r2SCAN run on amorphous In-Ga oxide (In:Ga = 3:1), O atom (bonded to 2 In and 1 Ga; to 3 In and 1 Ga without the defect; 3.72 Å from the defect) at interstitial H (charge +1; as a hydroxyl; nearest metals In at 2.5 Å, In at 2.7 Å, In at 2.7 Å, In at 2.9 Å and In at 3.2 Å) (remark: not checked against measurements; a learned potential made the glass; without the cell's charged background, about 0.2 eV higher per unit of positive charge; with the core hole its sign may differ) finished: initial-state O 1s binding-energy shift (relative to its element's mean in the defect-free film) = 0.09 eV, initial-state O 1s binding-energy shift (relative to the same atom without the defect) = -0.33 eV
r2SCAN run on amorphous-phase InGaZnO4, O atom (bonded to 2 Ga and 1 Zn; 3.13 Å from the defect) at an O vacancy holding one H (charge +1; as H on metal; the missing O was bonded to 1 Ga and 2 Zn; nearest metals Zn at 1.8 Å, Zn at 2.6 Å, Ga at 3.5 Å, Zn at 3.6 Å and Zn at 3.6 Å) (remark: not checked against measurements; a learned potential made the glass; includes a lasting rearrangement of the glass; without the cell's charged background, about 0.2 eV higher per unit of positive charge; with the core hole its sign may differ) finished: initial-state O 1s binding-energy shift (relative to its element's mean in the defect-free film) = -0.10 eV, initial-state O 1s binding-energy shift (relative to the same atom without the defect) = -0.47 eV
r2SCAN run on amorphous multicomponent oxide with In, Ga and Zn cations in a mole ratio of 5:1:3, O atom (bonded to 2 In, 1 Ga and 1 Zn; 3.03 Å from the defect) at an O vacancy (charge 0; the missing O was bonded to 2 In, 1 Ga and 1 Zn; nearest metals Ga at 1.7 Å, Zn at 1.7 Å, In at 2.5 Å, In at 3.0 Å and Ga at 3.5 Å) (remark: not checked against measurements; a learned potential made the glass; with the core hole its sign may differ) finished: initial-state O 1s binding-energy shift (relative to its element's mean in the defect-free film) = 0.88 eV, initial-state O 1s binding-energy shift (relative to the same atom without the defect) = -0.01 eV
r2SCAN run on amorphous In-Ga-Zn oxide (In:Ga:Zn = 1:2:1), O atom (bonded to 2 In, 1 Ga and 1 Zn; 2.72 Å from the defect) at an O vacancy holding one H (charge -1; as H on metal; the missing O was bonded to 3 In and 1 Ga; nearest metals Ga at 2.3 Å, In at 2.3 Å, In at 2.4 Å, In at 2.5 Å and Zn at 3.1 Å) (remark: not checked against measurements; a learned potential made the glass; it may ionize in a larger cell; metals trap two of the electrons, and in HSE06 such forms are almost never as stable as charge +1; includes a lasting rearrangement of the glass; without the cell's charged background, about 0.2 eV higher per unit of positive charge; with the core hole its sign may differ) finished: initial-state O 1s binding-energy shift (relative to its element's mean in the defect-free film) = 0.47 eV, initial-state O 1s binding-energy shift (relative to the same atom without the defect) = -0.11 eV